DFT results

One impact of a neutral 25 eV F atom on bare TiN(100) surface (incident along the normal, aimed at a point 0.1 Å from the highest Ti atom, on a line that passes 0.10 Å from Ti 0.2 Å below the top and 0.10 Å from N 2.2 Å below the top, slab at 0 K) was studied in r2SCAN molecular dynamics (remark: not checked against measurements; one trajectory, not a mean), where its kinetic energy of the reflected F equals 6.71 eV, its share of its energy that the reflected F keeps equals 26.8 %, its exit angle of the reflected F (from the normal) equals 16 degrees and its scattering angle of the reflected F (from its incident direction) equals 164 degrees.